formula & space group & system & theory & remark & ionisation energy [eV] \\
\hline
Pb$_{3}$S$_{2}$Se (110) & #139 & slab thickness = 12.2 Å & GGA-PBEsol & - & 4.48 \\
GaIn$_{2}$As$_{3}$ & - & (11-20) thin film, ~11 Å thick ({110} of the parent cubic lattice), outermost As replaced by Sb & r²SCAN+D4 & - & 5.03 \\
ordered Al$_{0.5}$In$_{0.25}$Ga$_{0.25}$Te$_{0.25}$Se$_{0.75}$ & #8 & ultrathin sheet, 1-layer-thick film & optB88-vdW & doubtful & 6.03 \\
1T-SnSSe & - & ultrathin sheet, 1-layer-thick film & PBE+D3(BJ) & doubtful & 6.28 \\